Calculated properties

Compound & Case & Theory & Remark & Result \\
\hline
gas-phase ion-pair formation e⁻ + CuCp(thf) → CuCp⁻ + THF⁺ + e⁻ & thf: tetrahydrofuran & PBE0-D3(BJ)//ωB97X-D3(BJ) & not checked against measurements; a structure keeps a stray imaginary mode & 0 K thermochemical threshold energy 9.26 eV \\
the reaction CHCCHCCH* → CHCCHCC* + H* on Al/Co-terminated CoAl(110) & - & r2SCAN+rVV10//rev-vdW-DF2 & not checked against measurements; the slab's lower magnetic state isn't used & reaction energy with each species adsorbed separately -0.09 eV \\
an adlayer of (CH3)3CN on Mo/N-terminated β-Mo2N(001) & 1.62 nm² cell & rev-vdW-DF2 & - & work function Φ at 0.6 nm⁻² 3.84 eV; adsorbate Bader charge, averaged over the adlayer, at 0.6 adsorbates/nm² -0.93 e; work function Φ at 1.2 nm⁻² 3.61 eV; adsorbate Bader charge, averaged over the adlayer, at 1.2 adsorbates/nm² -0.93 e; work function Φ at 1.9 nm⁻² 3.45 eV; adsorbate Bader charge, averaged over the adlayer, at 1.9 adsorbates/nm² -0.93 e \\
bare Mo(110) & reaction SiH3(NiPr2) → SiH2(NiPr2)* + H* (SiH3(NiPr2) = (diisopropylamino)silane), 1.12 nm² cell, gas at 10 Pa & transition-state theory on r2SCAN+rVV10 & this method missed its lab check on sticking probabilities; an upper limit; no saddle was found & log10 γ (γ = reaction probability per collision) at 250 °C 0.0 \\